In2PdSn (space group Cmmm, no. 65) by DFT (PBEsol) => electronic DOS in a window of about ±0.2 eV centered on the Fermi energy 0.526 states/eV per atom, Fermi velocity averaged over the Fermi surface 7.972 10⁵ m/s
NbPtSi2 (space group P4/nmm, no. 129) by DFT (PBEsol) => electronic DOS in a window of about ±0.2 eV centered on the Fermi energy 0.501 states/eV per atom, Voigt–Reuss–Hill shear modulus 105.6 GPa, Hill-averaged Young's modulus 266.3 GPa, elastic tensor component C11 316.4 GPa, elastic tensor component C12 181.1 GPa, elastic tensor component C13 106.2 GPa